First-principles data

We ran r2SCAN+rVV10 on YAgS2 (space group R-3m) and found that its abs(C_Q) for S is 9.07 MHz and its highest zero-field quadrupole resonance frequency of the S nuclei is 4.53 MHz.
When CuGa₂Se₃Cl (space group Cm, No. 8) is calculated with r2SCAN+rVV10, the nearest-neighbour bond length d(Ga–Cl) is 2.22 Å, the nearest-neighbour bond length d(Cu–Se) is 2.35 Å and the nearest-neighbour bond length d(Ga–Se) is 2.39 Å.